First-principles data

Calculations on Bi₆MoO₁₂ [R3̄] with DFT-HSE06 yield a computed band gap of 2.70 eV.
With G0W0 with spin-orbit coupling, we obtain for NaBeAlTe₃ [Cc] a computed band gap of 3.51 eV.
With DD-r2SCANH with spin-orbit coupling, we obtain for Zn2SnO4 [P4122] a computed band gap of 4.32 eV.
With r2SCANh, we obtain for Tl₂Cu₇Mg₁₆Al₇Se₃₂ [P4̄2m] a computed band gap of 1.38 eV.
Calculations on Sr3C4Te [C2/m] with DD-RSH-CAM with spin-orbit coupling yield a computed band gap of 2.35 eV.
Calculations on Y₂GeSe [R3̄m] with DFT-HSE06 yield a computed band gap of 0.00 eV.
Calculations on Pb2TaF9 [P213] with DFT-HSE06 yield a computed band gap of 5.28 eV.
With DFT-HSE06, we obtain for Cd₁₀P₂O₄S₉F₄ [P1] a computed band gap of 2.27 eV.
Calculations on SmScS₃ [Pnma] with DFT-HSE06 (remark: 4f levels left out) yield a computed band gap of 2.84 eV.
Calculations on BiIrS [P2₁3] with r2SCAN+rVV10 yield a computed band gap of 0.98 eV.
With r2SCAN+rVV10, we obtain for SnV2Br6 [C2/m] a computed band gap of 1.18 eV.
With DFT-HSE06, we obtain for ordered In₀.₂Ga₀.₈Sb [Cmc2₁] a computed band gap of 0.61 eV.
With DFT-HSE06, we obtain for LaTa2VO9 [Pna21] a computed band gap of 3.44 eV.
With r2SCANh, we obtain for Li₂CdSi₂Te₂Se₄ [Fdd2] a computed band gap of 2.98 eV.
Calculations on ordered Ba₀.₂₅Ca₁.₇₅N [P2₁/m] with r2SCAN+rVV10 yield a computed band gap of 0.00 eV.
With G0W0 with spin-orbit coupling, we obtain for ordered In₀.₅Al₀.₅N [Pmc2₁] a computed band gap of 2.84 eV. When In0.5Al0.5N (alloy, wurtzite, P63mc) is measured, the optical gap is 2.56 eV (film, sputtered on sapphire, degenerate n-type 10^20-10^21 cm-3, Burstein-Moss shifted).